DFT results

- delafossite copper aluminum oxide (R-3m), +1.5% isotropic strain within the (10-10) plane: PET-OMat-S (machine-learned potential) lowest zone-center optical phonon frequency (negative if imaginary) 149.9 cm⁻¹, average lattice thermal conductivity at 300 K 40.80 W/m·K, κph(300 K) perpendicular to the c axis 34.84 W/m·K, κL,c(300 K) 52.70 W/m·K, direction-averaged lattice contribution to the thermal conductivity at 300 K with every element isotopically pure 41.23 W/m·K; vs experimental value: unstrained CuAlO2 (delafossite, R-3m): thermal conductivity = 3.5 W/(m K) (298 K), thermal conductivity = 3.5 W/(m K) (298 K, bulk material)
- lead(II) oxide (Pnma), -2% isotropic strain within the (100) plane: r2SCAN+rVV10 energy relative to the unstrained structure 3.814 meV per atom, mean in-plane stress σ∥ (positive = tensile) -1.698 GPa
- CaNiSi2 (C2/m): DFT (PBEsol) electronic density of states near the Fermi level (within about 0.4 eV) 0.342 states/eV per atom, highest zone-center phonon frequency of the computed cell 373.9 cm⁻¹
- Al1 Ni2 Pd1 (P4/mmm): HISS (remark: doubtful: the cell isn't fully relaxed) electronic density of states near the Fermi level (within about 0.2 eV) 0.339 states/eV per atom, spin polarization near EF -34.71 %, largest on-site spin moment 0.784 Bohr magnetons
- Hf2AlB6 (P6/mmm): HSE06 hybrid DFT lowest zone-center optical phonon frequency (negative if imaginary) 190.9 cm⁻¹
- NbRh2 (Cmmm): DFT (PBEsol) lowest zone-center optical phonon frequency (negative if imaginary) 106.0 cm⁻¹
- Gd1 O1 Se2 Te1 (P4/nmm), strained +2.4% in shear between [100] and [001]: HSE06 hybrid DFT electronic density of states near the Fermi level (within about 0.2 eV) 0.113 states/eV per atom, spin polarization near EF 0.21 %, largest on-site spin moment 6.943 Bohr magnetons, energy relative to the unstrained structure 0.772 meV per atom, σ_shear 0.450 GPa
- cobalt monoboride (P-6m2), lattice parameters set to RuB values: DFT-LDA net magnetic moment μ 0.00 μB/atom